Computed values

Within DFT (r2SCAN), triclinic Ba6Nb2O11 (P1) is found to have a V/N of 17.7 Å^3/atom. Within DFT (r2SCAN), a random alloy of Ti0.75Hf0.25Si (Pnma) is found to have a V/N of 15.3 Å^3/atom. Sr2FePtO6 (P21/c) was studied in r²SCAN+U, where its V/N equals 12.2 Å^3/atom. Within DFT (r2SCAN), a random alloy of Nb0.25Zr0.75B2 (P6/mmm) is found to have a V/N of 10.0 Å^3/atom.